First-principles data

Q: What does transition-state theory on rev-vdW-DF2//r2SCAN+rVV10 (no better than guessing on published processes) give for the initial uptake of bis(ethylcyclopentadienyl)ruthenium after the inhibitor aniline (100 Pa; a layer with a one-molecule gap in each cell wherever it stays) on bare WC(0001), ending in W versus methylated amorphous SiO2 (a model of SiOCH), with 2.8 Si-CH3 and 1.4 OH per nm² (at 10 Pa precursor) (remark: this method missed its lab check on sticking probabilities; first steps on ideal surfaces, not a film's selectivity; one patch of a glass that a learned potential made; the limits are for a further step that takes 1 s or no time; the slab may have a lower form; this approach missed its lab check on selectivity; uptake on SiOCH is rough; uptake on WC(0001) may be too high)?
A: The lower limit of log10 of the uptake rate on WC(0001) over that on SiOCH at 150 °C is 19.1 and the upper bound on log10(r_WC(0001)/r_SiOCH) at 150 °C is 22.0.